Computed values

* InGaZnO$_4$ (amorphous, low density, 4.75 g/cm³), Ga atom (bonded to 4 O; 3.95 Å from the defect) at interstitial H (charge -1; as a hydroxyl; nearest metals Ga at 2.4 Å, Zn at 2.5 Å, In at 2.5 Å, Zn at 3.0 Å and In at 3.0 Å): HSE06 on r²SCAN geometries (remark: such values missed their lab check; a learned potential made the glass; it may ionize in a larger cell; metals trap two of the electrons, and in HSE06 such forms are almost never as stable as charge +1) quadrupole coupling C_Q of ⁷¹Ga 29.2 MHz